Calculated properties

Crystal	Symmetry	Functional	Volume [Å³ per atom]
Sr3Li2Zn2Sb4	P-3m1, no. 164	r2SCAN	27.7